{"formula": "tetragonal RhPt4Al5 intermetallic", "sg": "P4/m", "case": "(110)-oriented surface, 4.8 Å thick layer", "xc": "DFT-PBEsol", "surface energy [J/m2]": 1.91}
{"formula": "Ag8Ga", "sg": "I4/mmm", "case": "(110) surface, 12.1 Å film", "xc": "r2SCAN+SOC", "remark": "doubtful: it includes the strain energy of another functional's geometry", "surface energy [J/m2]": 1.06}